Sc<sub>5</sub>SbSe<sub>4</sub>(010) (Immm), 9.7 Å thick
functional: DFT-PBEsol
work function: 3.25 eV

RhCo<sub>8</sub> (I4/mmm)
functional: DFT-PBEsol
lowest optical phonon at the zone centre (negative if imaginary): 149.9 cm⁻¹

MgZrN<sub>2</sub>(110) (I4<sub>1</sub>/amd), 7.9 Å thick
functional: DFT (LDA)
electron affinity: 3.38 eV

Zr2MoCu (P4/mmm)
functional: MACE-MPA-0 (machine-learned potential)
remark: without LO-TO splitting
highest zone-center phonon frequency: 170 cm-1

ScCrO4 (I41/amd), (110) surface, 9.5 Å film
functional: TASK
net magnetic moment: 0.17 μB/atom

K4V2O7 (C2/m), Se substituting for O (site 1 of 3), 14.3% Se
functional: HISS
calculated widest gap near the Fermi level: 4.278 eV
calculated gap between filled and empty levels: 4.278 eV

ThPt<sub>2</sub>B<sub>2</sub>C(100) (I4/mmm), 3.8 Å thick
functional: DFT-PBEsol
work function: 4.47 eV

Mn<sub>4</sub>OsSi (P2/m)
functional: DFT-PBEsol
remark: doubtful: it relaxed to a cell whose proportions differ from the given one's by over 8%
calculated band gap: 0.00 eV

Ni<sub>5</sub>Si (Cmmm), neutral Ni vacancy defect (site 2 of 3), calculated in a cell of 36 atoms
functional: DFT-PBEsol
density of states within about 0.4 eV of the Fermi level: 1.170 states/eV per atom
spin polarisation near the Fermi level: -10.57 %
largest spin moment on one atom: 0.162 μB

In<sub>3</sub>PAs<sub>2</sub>(100) (I-4m2), 8.5 Å thick
functional: DFT-PBEsol
surface energy: 0.59 J/m2

MgYPt2Si2 (P-3m1)
functional: r2SCAN+SOC
formation energy: -1.01 eV/atom

SnGe<sub>3</sub>Si (P1), neutral Sn-on-Ge antisite (next to 1 Si and 3 Sn), calculated in a cell of 30 atoms
functional: DFT-r2SCAN
density of states within about 0.4 eV of the Fermi level: 0.061 states/eV per atom